1. W substituting for Ir at the Σ5 (310)[001] symmetric tilt grain boundary in IrAl with the CsCl structure, solute at the Ir site with the most free volume, 1 atom per 0.85 nm²: r²SCAN (remark: not checked against measurements) segregation energy from a substitutional site in bulk IrAl (negative if bound) -0.42 eV